Calculated properties

Ta1 Te4 V1 [P2/m]; DFT-PBEsol; ΔHf -0.32 eV atom⁻¹
C2 Mo1 N3 Ti4 [R3m]; DFT-PBEsol; ΔHf -1.31 eV atom⁻¹
Hf6GaPb [Pm-3]; revPBE (remark: doubtful: it includes the strain energy of another functional's geometry); ΔHf -0.05 eV atom⁻¹
Mg1 Si3 [P6̄m2]; RPBE; ΔHf 0.41 eV atom⁻¹